DFT results

With LAK on r²SCAN geometries, we obtain for an O atom (bonded to 1 In and 2 Ga; 2.79 Å from the defect) at an O vacancy with one H 2.6 Å away (charge -1; as H on metal; the missing O was bonded to 1 In, 1 Ga and 2 Zn; the metals nearest to the vacant site are Ga at 1.6 Å, In at 1.7 Å, Zn at 2.2 Å, Zn at 2.3 Å and Zn at 3.6 Å) in amorphous oxide with a metal composition of In:Ga:Zn = 2:1:1 (remark: such values missed their lab check; a learned potential made the glass; metals trap two of the electrons, and in HSE06 such forms are almost never as stable as charge +1) a ¹⁷O quadrupolar coupling constant C_Q of 3.72 MHz.
With RPBE//rev-vdW-DF2, we obtain for *Co(CO)4 decomposition to *Co(CO)3 + *CO over the Si-terminated (111) facet of CoSi2 already covered by 5.4 Co adatoms per nm² (slab cell with a surface area of 1.12 nm²) (remark: the program warned about an electronic state; no saddle, as the path falls straight to the products; the top lies below the separated reactants or products) an E_a,app along the proposed path (gas-phase reactant as reference) of -1.95 eV.